Computed values

Compound & Symmetry & Case & Theory & Remark & Change in the rigid work of separation per S atom (from the pure crystal's) [eV] & Peak traction (in rigid separation, estimated at r2SCAN's peak opening) [GPa] & Relative change in the peak traction (from the pure crystal's, estimated at r2SCAN's peak opening) [%] \\
\hline
Al & Fm-3m & cleavage through a sheet of S on Al sites in the (111) plane, 3.63 S per nm² or 1 per 4 primitive cells of the plane, neutral cell, cut between atomic planes 2.30 Å apart & RPBE on rescaled r2SCAN geometries & not checked against measurements & -0.90 & 7.70 & -28.8 \\